First-principles data

We ran r2SCAN+SOC on the (0 1 0) Pd4CuSn surface (C2/m) (film thickness 8.6 Å) and found that its work function is 4.39 eV. When W replacing Ca (WCa) in CaMgY2 (P4mm) (1 of 8 replaced) is calculated with SG4, the substitution energy is 2.96 eV. When TaCo2B4 (Immm) is calculated with HSE, the calculated band gap is 0.00 eV. We ran r2SCAN+rVV10 on the (1 0 0) Fe2CoNi3 surface (Cmmm) (film thickness 5.2 Å) and found that its work function is 4.67 eV. We ran HSE12 on Ag replacing In (AgIn) (next to 11 Au and 1 In) in Au8In3 (C2/m) (1 of 9 replaced) and found that its density of states within about 0.4 eV of the Fermi level is 0.222 states/eV per atom. When FeMoCo16 (C2/m) is calculated with EAM (force field), the bulk modulus is 166 GPa. We ran r²SCAN on the (1 0 0) NbPtPd4 surface (Cmmm) (film thickness 5.9 Å) and found that its work function is 4.64 eV. We ran HSE on LaAuZn2In (I-4m2) (remark: doubtful: it includes the strain energy of another functional's geometry) and found that its energy of formation is -0.50 eV/atom. When Au replacing Ni (AuNi) (6-fold site) in PuNi5 (P6/mmm) (1 of 30 replaced) is calculated with LDA, the substitution energy is 0.47 eV. We ran HSE on a neutral Ir vacancy defect (VIr) (8-fold site) in MgIr2Sn2 (Pmmn) (30-atom supercell, referenced to the pure elements) (remark: doubtful: it includes the strain energy of another functional's geometry) and found that its defect formation energy is 1.10 eV. When alpha-AlF3 (R-3c) is calculated with HSE, the lattice constant a is 4.992 Å and the lattice constant c is 12.48 Å. Experiment gives it a = 4.93 Å. We ran HSE on Na replacing Pd (NaPd) (site 1 of 3) in tetragonal PdS (doped with 6.25% sodium) and found that its calculated gap between filled and empty levels is 0.087 eV, its net spin moment of the cell is 1 μB and its largest spin moment on one atom is 0.117 μB.